chalcopyrite-type ZnGeP2, Rh-on-Ge substitution (Rh_Ge), site fraction 1/10 by r²SCAN => substitution energy 0.80 eV
cubic Mo3Ti in Fm-3m, no. 225, (1 1 0)-oriented surface, film 8.8 angstroms in thickness by PBEsol => DOS near E_F (about ±0.2 eV) 0.993 states/eV per atom